Simulation summary

Ga2Nb [I4/mmm], at 9 GPa; PBEsol; a-axis length: 3.094 Å; length of lattice vector c: 9.476 Å; density: 8.508 g/cm³; mean nearest-neighbor separation: 2.651 Å; average of the 14 shortest interatomic distances from the Ga site: 2.870 Å